Calculated properties

* the reaction HCOOH* → HCOO* + H* on Mo(110) precovered with 7.1 CO per nm², 1.12 nm² cell: rev-vdW-DF2 (remark: this method missed its lab check on clean surfaces' barriers; the layer rearranges into a higher form than its reference, and a lower one may exist; any barrier to entering the layer is left out) apparent activation energy relative to the gas-phase reactant -0.79 eV